crystal	functional	remark	result
one H2 molecule on free-standing monolayer 1H-MoS2 with a vacancy of one Mo and three of its S neighbours (cut from the upper face)	RPBE-D3(0) on r²SCAN+rVV10 geometries	r2SCAN+rVV10 missed its lab check on the few such cases measured; the defect has reconstructed, with an atom moved to another site; one such state, which may not be the lowest	energy relative to the free gas (chemisorbed) 0.234 eV
one Ne atom on free-standing monolayer 1H-MoSe2 with one Se vacancy in the upper face	rev-vdW-DF2 on r²SCAN+rVV10 geometries	r2SCAN+rVV10 missed its lab check on the few such cases measured; new bonds form within the sheet	energy relative to the free gas (in its well within the opening) 2.36 eV